Calculated properties

Q: What does DD-r²SCANH with spin-orbit coupling give for rhombohedral USrO4?
A: The DD-r²SCANH Eg(min. direct) − Eg(fundamental) is 0.29 eV.

Q: What does DD-r²SCANH with spin-orbit coupling give for CaCeAs2O8 in I-4m2?
A: The DD-r²SCANH Eg(min. direct) − Eg(fundamental) is 0.04 eV.

Task: estimate the DD-r²SCANH result for LiAlTiO4 in Imma.
Answer: DD-r²SCANH Eg(min. direct) − Eg(fundamental) 0.00 eV

Q: What does DD-r²SCANH with spin-orbit coupling give for TaTl3O4 in Imm2?
A: The DD-r²SCANH Eg(min. direct) − Eg(fundamental) is 0.39 eV.

Task: estimate the DD-r²SCANH with spin-orbit coupling result for AlNaCs2F6 in Fm-3m.
Answer: DD-r²SCANH Eg(min. direct) − Eg(fundamental) 0.03 eV

Task: estimate the DD-r²SCANH with spin-orbit coupling result for LaKTe2 in R-3m.
Answer: DD-r²SCANH Eg(min. direct) − Eg(fundamental) 0.66 eV

Q: What does DD-r²SCANH with spin-orbit coupling give for PbFCl-type SrBrF?
A: The DD-r²SCANH Eg(min. direct) − Eg(fundamental) is 0.00 eV.

Task: estimate the DD-r²SCANH with spin-orbit coupling result for MgKSb in P4/nmm.
Answer: DD-r²SCANH Eg(min. direct) − Eg(fundamental) 0.01 eV

Task: estimate the DD-r²SCANH with spin-orbit coupling result for SnSe in Cmc21.
Answer: DD-r²SCANH Eg(min. direct) − Eg(fundamental) 0.18 eV

Task: estimate the DD-r²SCANH with spin-orbit coupling result for norsethite BaMgC2O6 in R-3c.
Answer: DD-r²SCANH Eg(min. direct) − Eg(fundamental) 0.00 eV

Task: estimate the DD-r²SCANH with spin-orbit coupling result for K2TlScF6 in F-43m.
Answer: DD-r²SCANH Eg(min. direct) − Eg(fundamental) 0.00 eV

Q: What does DD-r²SCANH with spin-orbit coupling give for TaHfGaO6 in P312?
A: The DD-r²SCANH Eg(min. direct) − Eg(fundamental) is 0.21 eV.

Q: What does DD-r²SCANH with spin-orbit coupling give for LiLuO2 in Pnma?
A: The DD-r²SCANH Eg(min. direct) − Eg(fundamental) is 0.00 eV.

Q: What does DD-r²SCANH with spin-orbit coupling give for Ca2MgMoO6 in P21/c?
A: The DD-r²SCANH Eg(min. direct) − Eg(fundamental) is 0.08 eV.

Task: estimate the DD-r²SCANH with spin-orbit coupling result for Re4LiNa3O16 in P-1.
Answer: DD-r²SCANH Eg(min. direct) − Eg(fundamental) 0.09 eV

Task: estimate the DD-r²SCANH with spin-orbit coupling result for AuTlTe3 in C2/c.
Answer: DD-r²SCANH Eg(min. direct) − Eg(fundamental) 0.33 eV

Task: estimate the DD-r²SCANH with spin-orbit coupling result for RbBBrF3 in Pmn21.
Answer: DD-r²SCANH Eg(min. direct) − Eg(fundamental) 0.00 eV

Q: What does DD-r²SCANH with spin-orbit coupling give for Pb2HfTiO6 in P4mm?
A: The DD-r²SCANH Eg(min. direct) − Eg(fundamental) is 0.44 eV.

Task: estimate the DD-r²SCANH with spin-orbit coupling result for AlGaCs2H4 in Pmma.
Answer: DD-r²SCANH Eg(min. direct) − Eg(fundamental) 0.00 eV

Q: What does DD-r²SCANH with spin-orbit coupling give for In4CaCl6 in P4/mnc?
A: The DD-r²SCANH Eg(min. direct) − Eg(fundamental) is 0.01 eV.

Task: estimate the DD-r²SCANH with spin-orbit coupling result for rock-salt RbBr in Fm-3m.
Answer: DD-r²SCANH Eg(min. direct) − Eg(fundamental) 0.00 eV

Q: What does DD-r²SCANH with spin-orbit coupling give for Ca2TlRbF6 in Fm-3m?
A: The DD-r²SCANH Eg(min. direct) − Eg(fundamental) is 0.00 eV.

Task: estimate the DD-r²SCANH with spin-orbit coupling result for SnK2F6 in P21/c.
Answer: DD-r²SCANH Eg(min. direct) − Eg(fundamental) 0.00 eV

Q: What does DD-r²SCANH with spin-orbit coupling give for CuLuCaS3 in Cmcm?
A: The DD-r²SCANH Eg(min. direct) − Eg(fundamental) is 0.26 eV.

Q: What does DD-r²SCANH with spin-orbit coupling give for AlInLi2S4 in I-4?
A: The DD-r²SCANH Eg(min. direct) − Eg(fundamental) is 0.00 eV.

Q: What does DD-r²SCANH with spin-orbit coupling give for Ca2Cs3Cl7 in I4/mmm?
A: The DD-r²SCANH Eg(min. direct) − Eg(fundamental) is 0.11 eV.

Q: What does DD-r²SCANH with spin-orbit coupling give for NiBa2H6 in Cmce?
A: The DD-r²SCANH Eg(min. direct) − Eg(fundamental) is 0.00 eV.

Task: estimate the DD-r²SCANH with spin-orbit coupling result for TiLaSbO6 in P312.
Answer: DD-r²SCANH Eg(min. direct) − Eg(fundamental) 0.14 eV

Task: estimate the DD-r²SCANH with spin-orbit coupling result for Lu3Rb3Te2S4 in P-3m1.
Answer: DD-r²SCANH Eg(min. direct) − Eg(fundamental) 0.73 eV

Task: estimate the DD-r²SCANH with spin-orbit coupling result for Hg2SnSe4 in I-4.
Answer: DD-r²SCANH Eg(min. direct) − Eg(fundamental) 0.00 eV

Q: What does DD-r²SCANH with spin-orbit coupling give for Pb2LiNaF6 in Fm-3m?
A: The DD-r²SCANH Eg(min. direct) − Eg(fundamental) is 0.00 eV.

Q: What does DD-r²SCANH with spin-orbit coupling give for HfZr2O6 in P42/nmc?
A: The DD-r²SCANH Eg(min. direct) − Eg(fundamental) is 0.00 eV.